Computed values

With ωB97M-V/SMD//B3LYP-D4 with no outer waters, we obtain for [Co(C$_4$H$_2$O$_4$)(H$_2$O)$_5$] (solvent: water) (octahedral, quartet, ligand bound by 1 carboxyl O; ligand, in any protonation state: maleate) a Wiberg index of the cobalt–carboxyl oxygen bond of 0.20, a WBI_min(Co–OH2) of 0.15 and a largest Co–O(water) Wiberg bond index of 0.16.